DFT results

Calculations on DyPt8P2 in C2/m with DFT (r2SCAN) (remark: metallic, and in good metals electrons carry most of the heat) yield a bulk/shear modulus ratio of 3.71, a longitudinal acoustic velocity of 4.01 km s⁻¹, a transverse elastic wave velocity vt of 1.79 km s⁻¹, an average elastic wave velocity vm of 2.02 km s⁻¹, a Debye temperature (ΘD) of 237 K and an amorphous limit of the lattice thermal conductivity of 0.66 W m-1 K-1.